First-principles data

Calculations on the reaction N2H4* → NH2NH* + H* on Rh(211) precovered with 1.7 (Cp) per nm² (1.78 nm² cell) with harmonic transition-state theory on r²SCAN+rVV10//rev-vdW-DF2 (remark: the same calculation in rev-vdW-DF2 missed its lab check on clean surfaces' barriers; the search may have missed a lower arrangement of the layer; the slab's lower magnetic state isn't used) yield a log10 of the forward rate coefficient in s⁻¹ at 200 °C of 8.0, a log10 of the forward rate coefficient in s⁻¹ at 300 °C of 8.9, a log10 of the forward rate coefficient in s⁻¹ at 400 °C of 9.5 and a base-10 logarithm of the per-site reverse rate constant in s⁻¹ at 300 °C and unit coverages of 2.6.